Calculated properties

Formula & Space group & System & Theory & Result \\
\hline
Hf$_{3}$W$_{3}$Zn$_{4}$ & Amm2, No. 38 & - & LAK & electronic DOS in a window of about ±0.2 eV centered on the Fermi energy 0.788 states/eV per atom \\
Pt$_{6}$ZnSn & P4/mmm, No. 123 & ε = +2.4% along [001], all other strain components zero & PBE & electronic DOS in a window of about ±0.2 eV centered on the Fermi energy 0.748 states/eV per atom; total energy per atom referenced to zero strain 7.608 meV atom⁻¹; axial stress under uniaxial loading (tensile positive) 6.176 GPa \\